Computed values

When Sc6O5 [C2/m] (spin-orbit: if heavy) is calculated with r2SCAN, the logarithmic average phonon frequency ω_log in r2SCAN, including any spin-orbit correction is 26.5 meV, the intrinsic London penetration depth from r²SCAN, with any correction for spin-orbit coupling is 83 nm, the ξ_clean (r²SCAN, incl. spin-orbit coupling correction, if any) is 27 nm, the relative spread of the superconducting gap over the Fermi surface (r2SCAN, with any SOC correction) is 29 %, the product λ⟨ω²⟩ of EPC constant and mean square phonon frequency in r2SCAN, with any SOC correction is 740 meV² and the μ₀H_c(0 K) is 116 mT. When Tc5Si3 [P4/mmm, no. 123] (spin-orbit: if heavy) is calculated with r2SCAN, the logarithmic average phonon frequency ω_log in r2SCAN, including any spin-orbit correction is 22.3 meV, the intrinsic London penetration depth from r²SCAN, with any correction for spin-orbit coupling is 46 nm, the ξ_clean (r²SCAN, incl. spin-orbit coupling correction, if any) is 286 nm, the relative spread of the superconducting gap over the Fermi surface (r2SCAN, with any SOC correction) is 169 % and the product λ⟨ω²⟩ of EPC constant and mean square phonon frequency in r2SCAN, with any SOC correction is 340 meV². When CaC7 [Cmmm, no. 65] (spin-orbit: if heavy) is calculated with r2SCAN, the logarithmic average phonon frequency ω_log in r2SCAN, including any spin-orbit correction is 26.8 meV, the intrinsic London penetration depth from r²SCAN, with any correction for spin-orbit coupling is 52 nm, the ξ_clean (r²SCAN, incl. spin-orbit coupling correction, if any) is 27 nm, the relative spread of the superconducting gap over the Fermi surface (r2SCAN, with any SOC correction) is 67 %, the product λ⟨ω²⟩ of EPC constant and mean square phonon frequency in r2SCAN, with any SOC correction is 5128 meV² and the clean-limit depairing current density is 141 MA/cm². When BaNi2P2 [I4/mmm, no. 139] (spin-orbit: if heavy) is calculated with r2SCAN, the logarithmic average phonon frequency ω_log in r2SCAN, including any spin-orbit correction is 15.3 meV, the intrinsic London penetration depth from r²SCAN, with any correction for spin-orbit coupling is 51 nm, the ξ_clean (r²SCAN, incl. spin-orbit coupling correction, if any) is 124 nm, the relative spread of the superconducting gap over the Fermi surface (r2SCAN, with any SOC correction) is 50 % and the product λ⟨ω²⟩ of EPC constant and mean square phonon frequency in r2SCAN, with any SOC correction is 283 meV². When Ti2VC3 [P63/mmc] (spin-orbit: if heavy) is calculated with r2SCAN, the logarithmic average phonon frequency ω_log in r2SCAN, including any spin-orbit correction is 33.8 meV, the intrinsic London penetration depth from r²SCAN, with any correction for spin-orbit coupling is 86 nm, the ξ_clean (r²SCAN, incl. spin-orbit coupling correction, if any) is 5 nm, the relative spread of the superconducting gap over the Fermi surface (r2SCAN, with any SOC correction) is 43 % and the product λ⟨ω²⟩ of EPC constant and mean square phonon frequency in r2SCAN, with any SOC correction is 2422 meV². When Y2Tc3Si [P6_3/mmc, no. 194] (spin-orbit: if heavy) is calculated with r2SCAN, the logarithmic average phonon frequency ω_log in r2SCAN, including any spin-orbit correction is 15.6 meV, the intrinsic London penetration depth from r²SCAN, with any correction for spin-orbit coupling is 59 nm, the ξ_clean (r²SCAN, incl. spin-orbit coupling correction, if any) is 288 nm, the relative spread of the superconducting gap over the Fermi surface (r2SCAN, with any SOC correction) is 59 %, the product λ⟨ω²⟩ of EPC constant and mean square phonon frequency in r2SCAN, with any SOC correction is 175 meV² and the μ₀H_c(0 K) is 15 mT. We ran r2SCAN on Nb5BeSi2 [I4/mcm, no. 140] (spin-orbit: if heavy) and found that its logarithmic average phonon frequency ω_log in r2SCAN, including any spin-orbit correction is 20.2 meV, its intrinsic London penetration depth from r²SCAN, with any correction for spin-orbit coupling is 76 nm, its ξ_clean (r²SCAN, incl. spin-orbit coupling correction, if any) is 31 nm, its relative spread of the superconducting gap over the Fermi surface (r2SCAN, with any SOC correction) is 41 % and its product λ⟨ω²⟩ of EPC constant and mean square phonon frequency in r2SCAN, with any SOC correction is 460 meV². We ran r2SCAN on Mg3B2O2 [R-3m] (spin-orbit: if heavy) and found that its logarithmic average phonon frequency ω_log in r2SCAN, including any spin-orbit correction is 60.7 meV, its intrinsic London penetration depth from r²SCAN, with any correction for spin-orbit coupling is 95 nm, its ξ_clean (r²SCAN, incl. spin-orbit coupling correction, if any) is 47 nm, its relative spread of the superconducting gap over the Fermi surface (r2SCAN, with any SOC correction) is 175 % and its product λ⟨ω²⟩ of EPC constant and mean square phonon frequency in r2SCAN, with any SOC correction is 2807 meV². When Ti2MoCu [P4/mmm, no. 123] (spin-orbit: if heavy) is calculated with r2SCAN, the logarithmic average phonon frequency ω_log in r2SCAN, including any spin-orbit correction is 16.8 meV, the intrinsic London penetration depth from r²SCAN, with any correction for spin-orbit coupling is 53 nm, the ξ_clean (r²SCAN, incl. spin-orbit coupling correction, if any) is 86 nm, the relative spread of the superconducting gap over the Fermi surface (r2SCAN, with any SOC correction) is 75 % and the product λ⟨ω²⟩ of EPC constant and mean square phonon frequency in r2SCAN, with any SOC correction is 277 meV². When Y7In2CN4 [P-3m1] (spin-orbit: if heavy) is calculated with r2SCAN, the logarithmic average phonon frequency ω_log in r2SCAN, including any spin-orbit correction is 9.4 meV, the intrinsic London penetration depth from r²SCAN, with any correction for spin-orbit coupling is 68 nm, the ξ_clean (r²SCAN, incl. spin-orbit coupling correction, if any) is 6513 nm, the relative spread of the superconducting gap over the Fermi surface (r2SCAN, with any SOC correction) is 276 % and the product λ⟨ω²⟩ of EPC constant and mean square phonon frequency in r2SCAN, with any SOC correction is 142 meV². We ran r2SCAN on BaCaAg4 [P6/mmm, no. 191] (spin-orbit: if heavy) and found that its logarithmic average phonon frequency ω_log in r2SCAN, including any spin-orbit correction is 7.1 meV and its product λ⟨ω²⟩ of EPC constant and mean square phonon frequency in r2SCAN, with any SOC correction is 21 meV². We ran r2SCAN on CsSi2 [P-3m1] (spin-orbit: if heavy) and found that its logarithmic average phonon frequency ω_log in r2SCAN, including any spin-orbit correction is 13.5 meV, its intrinsic London penetration depth from r²SCAN, with any correction for spin-orbit coupling is 77 nm, its ξ_clean (r²SCAN, incl. spin-orbit coupling correction, if any) is 528 nm, its relative spread of the superconducting gap over the Fermi surface (r2SCAN, with any SOC correction) is 81 % and its product λ⟨ω²⟩ of EPC constant and mean square phonon frequency in r2SCAN, with any SOC correction is 216 meV². When palladium triphosphide [Im-3, no. 204] (spin-orbit: if heavy) is calculated with r2SCAN, the logarithmic average phonon frequency ω_log in r2SCAN, including any spin-orbit correction is 29.4 meV, the intrinsic London penetration depth from r²SCAN, with any correction for spin-orbit coupling is 100 nm, the intrinsic coherence length ξ0 is 36 nm, the relative spread of the superconducting gap over the Fermi surface (r2SCAN, with any SOC correction) is 42 % and the product λ⟨ω²⟩ of EPC constant and mean square phonon frequency in r2SCAN, with any SOC correction is 847 meV². We ran r2SCAN on AlTi2Nb2N5 [I4/mmm, no. 139] (spin-orbit: if heavy) and found that its logarithmic average phonon frequency ω_log in r2SCAN, including any spin-orbit correction is 18.6 meV, its clean-limit London penetration depth is 47 nm, its ξ_clean (r²SCAN, incl. spin-orbit coupling correction, if any) is 23 nm, its relative spread of the superconducting gap over the Fermi surface (r2SCAN, with any SOC correction) is 59 % and its product λ⟨ω²⟩ of EPC constant and mean square phonon frequency in r2SCAN, with any SOC correction is 1002 meV². When ZrNb2C3 [I4/mmm, no. 139] (spin-orbit: if heavy) is calculated with r2SCAN, the logarithmic average phonon frequency ω_log in r2SCAN, including any spin-orbit correction is 23.2 meV, the intrinsic London penetration depth from r²SCAN, with any correction for spin-orbit coupling is 44 nm, the ξ_clean (r²SCAN, incl. spin-orbit coupling correction, if any) is 33 nm, the relative spread of the superconducting gap over the Fermi surface (r2SCAN, with any SOC correction) is 54 % and the product λ⟨ω²⟩ of EPC constant and mean square phonon frequency in r2SCAN, with any SOC correction is 1314 meV². We ran r2SCAN on In2Ti9N8 [P-3m1, no. 164] (spin-orbit: if heavy) and found that its logarithmic average phonon frequency ω_log in r2SCAN, including any spin-orbit correction is 32.3 meV, its intrinsic London penetration depth from r²SCAN, with any correction for spin-orbit coupling is 74 nm, its ξ_clean (r²SCAN, incl. spin-orbit coupling correction, if any) is 34 nm, its relative spread of the superconducting gap over the Fermi surface (r2SCAN, with any SOC correction) is 48 %, its product λ⟨ω²⟩ of EPC constant and mean square phonon frequency in r2SCAN, with any SOC correction is 1091 meV² and its clean-limit depairing current density is 54 MA/cm². When Ti2Mo2N3 [I4/mmm, no. 139] (spin-orbit: if heavy) is calculated with r2SCAN, the logarithmic average phonon frequency ω_log in r2SCAN, including any spin-orbit correction is 25.9 meV, the clean-limit London penetration depth is 45 nm, the ξ_clean (r²SCAN, incl. spin-orbit coupling correction, if any) is 83 nm, the relative spread of the superconducting gap over the Fermi surface (r2SCAN, with any SOC correction) is 70 % and the product λ⟨ω²⟩ of EPC constant and mean square phonon frequency in r2SCAN, with any SOC correction is 824 meV². We ran r2SCAN on CoAl4Si [I4/mcm, no. 140] (spin-orbit: if heavy) and found that its logarithmic average phonon frequency ω_log in r2SCAN, including any spin-orbit correction is 22.0 meV, its intrinsic London penetration depth from r²SCAN, with any correction for spin-orbit coupling is 58 nm, its ξ_clean (r²SCAN, incl. spin-orbit coupling correction, if any) is 237 nm, its relative spread of the superconducting gap over the Fermi surface (r2SCAN, with any SOC correction) is 43 % and its product λ⟨ω²⟩ of EPC constant and mean square phonon frequency in r2SCAN, with any SOC correction is 379 meV². We ran r2SCAN on InAs2Se2 [R-3m] (spin-orbit: if heavy) and found that its logarithmic average phonon frequency ω_log in r2SCAN, including any spin-orbit correction is 6.6 meV, its intrinsic London penetration depth from r²SCAN, with any correction for spin-orbit coupling is 71 nm, its ξ_clean (r²SCAN, incl. spin-orbit coupling correction, if any) is 345 nm, its relative spread of the superconducting gap over the Fermi surface (r2SCAN, with any SOC correction) is 51 % and its product λ⟨ω²⟩ of EPC constant and mean square phonon frequency in r2SCAN, with any SOC correction is 97 meV². We ran r2SCAN on Ca3ZnAl2Si3 [P-62m, no. 189] (spin-orbit: if heavy) and found that its logarithmic average phonon frequency ω_log in r2SCAN, including any spin-orbit correction is 13.1 meV, its intrinsic London penetration depth from r²SCAN, with any correction for spin-orbit coupling is 70 nm, its ξ_clean (r²SCAN, incl. spin-orbit coupling correction, if any) is 438 nm, its relative spread of the superconducting gap over the Fermi surface (r2SCAN, with any SOC correction) is 55 % and its product λ⟨ω²⟩ of EPC constant and mean square phonon frequency in r2SCAN, with any SOC correction is 182 meV². We ran r2SCAN on CrB-type vanadium monoboride (spin-orbit: if heavy) and found that its logarithmic average phonon frequency ω_log in r2SCAN, including any spin-orbit correction is 42.7 meV and its product λ⟨ω²⟩ of EPC constant and mean square phonon frequency in r2SCAN, with any SOC correction is 497 meV². We ran r2SCAN on Y3NS [C2/m, no. 12] (spin-orbit: if heavy) and found that its logarithmic average phonon frequency ω_log in r2SCAN, including any spin-orbit correction is 22.2 meV and its product λ⟨ω²⟩ of EPC constant and mean square phonon frequency in r2SCAN, with any SOC correction is 232 meV². When MgAl4 [P-3m1, no. 164] (spin-orbit: if heavy) is calculated with r2SCAN, the logarithmic average phonon frequency ω_log in r2SCAN, including any spin-orbit correction is 22.7 meV, the intrinsic London penetration depth from r²SCAN, with any correction for spin-orbit coupling is 24 nm, the ξ_clean (r²SCAN, incl. spin-orbit coupling correction, if any) is 1578 nm and the product λ⟨ω²⟩ of EPC constant and mean square phonon frequency in r2SCAN, with any SOC correction is 314 meV². When La6YCd [R32, no. 155] (spin-orbit: if heavy) is calculated with r2SCAN, the logarithmic average phonon frequency ω_log in r2SCAN, including any spin-orbit correction is 6.4 meV, the intrinsic London penetration depth from r²SCAN, with any correction for spin-orbit coupling is 130 nm, the intrinsic coherence length ξ0 is 11 nm, the relative spread of the superconducting gap over the Fermi surface (r2SCAN, with any SOC correction) is 18 % and the product λ⟨ω²⟩ of EPC constant and mean square phonon frequency in r2SCAN, with any SOC correction is 88 meV². We ran r2SCAN on Pd2B [Pnnm, no. 58] (spin-orbit: if heavy) and found that its logarithmic average phonon frequency ω_log in r2SCAN, including any spin-orbit correction is 13.8 meV and its product λ⟨ω²⟩ of EPC constant and mean square phonon frequency in r2SCAN, with any SOC correction is 248 meV². When Zr7N8 [Fm-3m] (spin-orbit: if heavy) is calculated with r2SCAN, the logarithmic average phonon frequency ω_log in r2SCAN, including any spin-orbit correction is 34.7 meV, the intrinsic London penetration depth from r²SCAN, with any correction for spin-orbit coupling is 41 nm, the ξ_clean (r²SCAN, incl. spin-orbit coupling correction, if any) is 234 nm, the relative spread of the superconducting gap over the Fermi surface (r2SCAN, with any SOC correction) is 67 % and the product λ⟨ω²⟩ of EPC constant and mean square phonon frequency in r2SCAN, with any SOC correction is 1008 meV². When CaMgB4 [P6/mmm, no. 191] (spin-orbit: if heavy) is calculated with r2SCAN, the logarithmic average phonon frequency ω_log in r2SCAN, including any spin-orbit correction is 50.1 meV, the intrinsic London penetration depth from r²SCAN, with any correction for spin-orbit coupling is 49 nm, the ξ_clean (r²SCAN, incl. spin-orbit coupling correction, if any) is 23 nm, the relative spread of the superconducting gap over the Fermi surface (r2SCAN, with any SOC correction) is 195 % and the product λ⟨ω²⟩ of EPC constant and mean square phonon frequency in r2SCAN, with any SOC correction is 2419 meV². We ran r2SCAN on BaRu2Ge2 [I4/mmm, no. 139] (spin-orbit: if heavy) and found that its logarithmic average phonon frequency ω_log in r2SCAN, including any spin-orbit correction is 13.4 meV and its product λ⟨ω²⟩ of EPC constant and mean square phonon frequency in r2SCAN, with any SOC correction is 71 meV². We ran r2SCAN on LiBa3Zn2Si3 [P-62m, no. 189] (spin-orbit: if heavy) and found that its logarithmic average phonon frequency ω_log in r2SCAN, including any spin-orbit correction is 16.8 meV, its intrinsic London penetration depth from r²SCAN, with any correction for spin-orbit coupling is 92 nm, its ξ_clean (r²SCAN, incl. spin-orbit coupling correction, if any) is 4695 nm and its product λ⟨ω²⟩ of EPC constant and mean square phonon frequency in r2SCAN, with any SOC correction is 205 meV². When CuBe [Pm-3m] (spin-orbit: if heavy) is calculated with r2SCAN, the logarithmic average phonon frequency ω_log in r2SCAN, including any spin-orbit correction is 29.2 meV and the product λ⟨ω²⟩ of EPC constant and mean square phonon frequency in r2SCAN, with any SOC correction is 498 meV². When Sc3Nb4C3N4 [R-3m, no. 166] (spin-orbit: if heavy) is calculated with r2SCAN, the logarithmic average phonon frequency ω_log in r2SCAN, including any spin-orbit correction is 23.1 meV, the intrinsic London penetration depth from r²SCAN, with any correction for spin-orbit coupling is 63 nm, the ξ_clean (r²SCAN, incl. spin-orbit coupling correction, if any) is 30 nm, the relative spread of the superconducting gap over the Fermi surface (r2SCAN, with any SOC correction) is 80 % and the product λ⟨ω²⟩ of EPC constant and mean square phonon frequency in r2SCAN, with any SOC correction is 1203 meV².